Calculations on Hf4Os3Pd (Im-3m) with PBE yield a calculated band gap E_g of 0.00 eV.

With HSE06, we obtain for LaYNb2O8 (I-4) a calculated band gap E_g of 5.57 eV.

With HSE06, we obtain for HfS3 (P21/m, No. 11) a calculated band gap E_g of 1.99 eV. As measured, HfS3 (P21/m) has an optical gap of 1.95 eV (ZrSe3 type, diffuse reflectance spectroscopy).

With HSE06, we obtain for Cs2Hg3Te2O10 (C2/m) a calculated band gap E_g of 2.10 eV.